When the band of the rock of CH3 bonded to N (mixed with the antisymmetric N-C stretch of CH3 bonded to N; the 3rd highest in wavenumber of 3 such; 7 modes per cell) at the reacting site after the step Hf(NMe2)4 → Hf(NMe2)3* + NMe2* on clean Al(111) surface (1.1 nm² per periodic cell) is calculated with r2SCAN+rVV10 (remark: such values missed their lab check in r2SCAN+rVV10; the product may have lower forms), the lowest harmonic normal-mode frequency within the band is 1067 cm-1 and the maximum harmonic wavenumber among the band's modes is 1099 cm-1.